According to r²SCAN+rVV10, AgCuCdSiS4(116) [I-4] has a γ_surf of 0.68 J/m².
At the r²SCAN+rVV10 level, ordered Sn0.25Ge0.5Si0.25(112) [I-42d] (remark: may be polar) shows a γ_surf of 1.20 J/m².